{"compound": "(100) PSY surface", "space_group": "Pnma", "method": "r²SCAN", "E_ads of NH3 (r2SCAN) [eV]": -1.11}